Simulation summary

HISS+SOC gives RuIrCuAl (110) (space group P4mm) (10.1 Å film) (remark: doubtful: it includes the strain energy of another functional's geometry) a surface energy per unit area of 2.3 J m⁻².
HSE06 predicts that Cs2PdI2Br4 (space group I4/mmm) has a calculated maximum gap around the Fermi energy of 1.530 eV and a calculated highest occupied to lowest unoccupied eigenvalue gap of 1.530 eV.
HSE06 gives Ag2O3 (space group Fdd2) a calculated maximum gap around the Fermi energy of 1.979 eV and a calculated highest occupied to lowest unoccupied eigenvalue gap of 1.979 eV.
HSE06 gives a neutral Te vacancy (V_Te) (3-fold site) in Ba2NiTe4O10Cl2 (space group P-1) (38-atom cell) a calculated maximum gap around the Fermi energy of 1.569 eV, a calculated highest occupied to lowest unoccupied eigenvalue gap of 1.569 eV, a net magnetic moment of the simulation cell (spin only) of 2 μ_B and a highest spin magnetic moment among all atomic sites of 0.960 μ_B.
HSE06 gives a neutral Mg vacancy (V_Mg) in Mg2Cd3ZnTe6 (space group P-4m2) (24-atom cell) (remark: doubtful: the moment doesn't fit the electron count, so bands are partly filled on this k-mesh) a calculated maximum gap around the Fermi energy of 1.513 eV, a calculated highest occupied to lowest unoccupied eigenvalue gap of 0.000 eV, a net magnetic moment of the simulation cell (spin only) of 1.25 μ_B and a highest spin magnetic moment among all atomic sites of 0.245 μ_B.
PBEsol gives a Pd substitutional on Cu (Pd_Cu) in TiIr2Cu (space group P4/mmm) (1 in 8) a D(E) averaged from about 0.4 eV below to about 0.4 eV above EF of 0.703 states/eV per atom.
r²SCAN gives Ta3Mo2Fe (space group P4/mmm) a D(E) averaged from about 0.2 eV below to about 0.2 eV above EF of 0.643 states/eV per atom, a spin polarization ratio near the Fermi energy of 22.53 % and a highest spin magnetic moment among all atomic sites of 1.793 μ_B.
BEEF-vdW predicts that a neutral Al vacancy (V_Al) (site 1 of 2) in Ga3Al4N7 (space group C2/m) (42-atom cell) (remark: doubtful: the moment doesn't fit the electron count, so bands are partly filled on this k-mesh) has a calculated maximum gap around the Fermi energy of 2.317 eV and a calculated highest occupied to lowest unoccupied eigenvalue gap of 0.000 eV.
PET-OMat-S (machine-learned potential) predicts that a neutral Au vacancy (V_Au) (6-fold site) in SrAu3Sn3 (space group Pmmn) (28-atom cell, from the pure elements) has a formation energy of 0.7 eV.
MACE-MPA-0 (machine-learned potential) predicts that a neutral Ir vacancy in Fe4IrCoSi2 (space group P-4m2) (32-atom cell, from the pure elements) has a formation energy of 1.5 eV.
HSE06 predicts that SrSnZnSb2 (space group Cmc21) (remark: doubtful: it includes the strain energy of another functional's geometry) has a formation energy of -0.5 eV atom⁻¹.
HSEsol predicts that Fr2Se (110) (space group Fm-3m) (6.0 Å film) has an electron affinity of 1.4 eV.